1. L12 Pt3In (Pm-3m), Au substituting for In, 1 in 8: PBEsol average DOS within approximately ±0.4 eV of the Fermi level 0.774 states/eV per atom
2. B2 IrAl (Pm-3m, No. 221), Pd on the Ir site (PdIr), 1 in 16: PBEsol average DOS within approximately ±0.4 eV of the Fermi level 0.351 states/eV per atom
3. Sc2NbB6 (P6/mmm), neutral Nb-on-Sc antisite, 27-atom cell: PBEsol average DOS within approximately ±0.4 eV of the Fermi level 0.116 states/eV per atom
4. tetragonal ScAsTe (P4/nmm, No. 129): PBEsol average DOS within approximately ±0.4 eV of the Fermi level 0.317 states/eV per atom
5. hexagonal Ca2TiIr3 (P6_3/mmc, No. 194), neutral antisite Ca on the Ir sublattice (CaIr), 36-atom cell: HISS average DOS within approximately ±0.4 eV of the Fermi level 0.423 states/eV per atom
6. trigonal Y3Zr2N4 (P-3m1, No. 164): LDA average DOS within approximately ±0.4 eV of the Fermi level 0.398 states/eV per atom
7. Zr6PdSn2 (P31m), In substituting for Sn, 1 in 6: r2SCAN+SOC average DOS within approximately ±0.4 eV of the Fermi level 0.910 states/eV per atom
8. Zr3GeN2 (P63/mmc), neutral Ge vacancy, 36-atom cell: PBEsol average DOS within approximately ±0.4 eV of the Fermi level 0.400 states/eV per atom
9. Ta2Si (I4/mcm), Pt substituting for Ta, 1 in 16: r2SCAN+D3(BJ)+SOC average DOS within approximately ±0.4 eV of the Fermi level 0.494 states/eV per atom
10. rhombohedral Sc8As3SeS4 (R-3m, No. 166): HSE06 average DOS within approximately ±0.4 eV of the Fermi level 0.331 states/eV per atom
11. tetragonal Ti4TaC4 (I4/m, No. 87), neutral H in an interstitial position (H_i), 36-atom cell: r2SCAN+SOC average DOS within approximately ±0.4 eV of the Fermi level 0.353 states/eV per atom
12. Ti3ZnO (Cmcm), neutral Ti vacancy (site 1 of 2), 30-atom cell: r2SCAN+D3(BJ) average DOS within approximately ±0.4 eV of the Fermi level 0.665 states/eV per atom
13. monoclinic Y4SnPTe2 (P2/m, No. 10), neutral vacancy on the P sublattice (VP), 32-atom cell: r2SCAN+SOC average DOS within approximately ±0.4 eV of the Fermi level 0.335 states/eV per atom
14. orthorhombic NbW3S6Se2 (Imm2, No. 44): LDA (remark: doubtful) average DOS within approximately ±0.4 eV of the Fermi level 0.279 states/eV per atom
15. Mo2Rh4CoNi (Ima2): r²SCAN average DOS within approximately ±0.4 eV of the Fermi level 0.768 states/eV per atom, spin polarisation of the electronic states near the Fermi level -5.77 %, highest spin magnetic moment among all atomic sites 1.641 μ_B, alloy formation enthalpy from the Amm2 parent compounds MoRh2Co and MoRh2Ni 4.882 meV atom⁻¹
16. tetragonal CaIrGa3 (I4mm, No. 107), neutral antisite Ca on the Ga sublattice (CaGa) (8-fold site), 25-atom cell: HSE06 average DOS within approximately ±0.4 eV of the Fermi level 0.390 states/eV per atom
17. SnSi3C2Ge2 (P3m1), neutral Ge-on-Si antisite (site 1 of 6), 48-atom cell: r²SCAN average DOS within approximately ±0.4 eV of the Fermi level 0.100 states/eV per atom
18. Sr3CoIrO6 (R-3c), Fe substituting for Ir, 1 in 4: r2SCAN+rVV10 average DOS within approximately ±0.4 eV of the Fermi level 0.415 states/eV per atom, spin polarisation of the electronic states near the Fermi level -57.67 %, total spin moment per cell 19.27 μ_B, highest spin magnetic moment among all atomic sites 3.358 μ_B
19. tetragonal Ca2Ga7Ge (P-4m2, No. 115), neutral interstitial Ga (Ga_i), 30-atom cell: PBEsol average DOS within approximately ±0.4 eV of the Fermi level 0.326 states/eV per atom
20. ScPd8 (C2/m): PBEsol average DOS within approximately ±0.4 eV of the Fermi level 1.004 states/eV per atom
21. Ti4Zr2Co5Rh (I4/mmm): PBEsol average DOS within approximately ±0.4 eV of the Fermi level 0.911 states/eV per atom, alloy formation enthalpy from the P4/mmm parent compounds Ti2ZrCo3 and Ti2ZrRh3 8.382 meV atom⁻¹
22. tetragonal TiPd9Al2 (P4/mmm, No. 123), neutral vacancy on the Ti sublattice (VTi), 48-atom cell: HSE06 average DOS within approximately ±0.4 eV of the Fermi level 0.361 states/eV per atom
23. Au7AgGa2Sb2 (I4/mmm): PBEsol average DOS within approximately ±0.4 eV of the Fermi level 0.383 states/eV per atom
24. L12 Pt3Ag (Pm-3m, No. 221): r²SCAN average DOS within approximately ±0.4 eV of the Fermi level 0.801 states/eV per atom
25. orthorhombic LaAl4 (Immm, No. 71), Y on the La site (YLa), 1 in 5: HSE12s average DOS within approximately ±0.4 eV of the Fermi level 0.425 states/eV per atom
26. orthorhombic CdPtRh2O6 (Cmmm, No. 65), N on the O site (NO) (2-fold site), 1 in 24: HSE06 average DOS within approximately ±0.4 eV of the Fermi level 0.222 states/eV per atom
27. hexagonal Hf6NiSi2 (P-62m, No. 189), Al on the Si site (AlSi), 1 in 6: SG4 average DOS within approximately ±0.4 eV of the Fermi level 0.871 states/eV per atom
28. monoclinic Ge10Si5C (Pm, No. 6), In on the Ge site (InGe) (site 3 of 10), 1 in 20: LDA average DOS within approximately ±0.4 eV of the Fermi level 0.128 states/eV per atom
29. La2MnIr4As3 (P-4m2), Ge substituting for As (4-fold site), 1 in 9: r²SCAN (remark: not the ground state) average DOS within approximately ±0.4 eV of the Fermi level 0.477 states/eV per atom, spin polarisation of the electronic states near the Fermi level -11.73 %, total spin moment per cell 12.23 μ_B, highest spin magnetic moment among all atomic sites 3.854 μ_B
30. HfTi4N4 (I4/m), neutral Ti interstitial, 36-atom cell: PBEsol average DOS within approximately ±0.4 eV of the Fermi level 0.484 states/eV per atom
31. cubic LiTcF6 (Fm-3m, No. 225), neutral vacancy on the Tc sublattice (VTc), 32-atom cell: PBEsol average DOS within approximately ±0.4 eV of the Fermi level 1.431 states/eV per atom
32. CoSi4 (I4/mmm), Ni substituting for Co, 1 in 5: AM05 average DOS within approximately ±0.4 eV of the Fermi level 0.307 states/eV per atom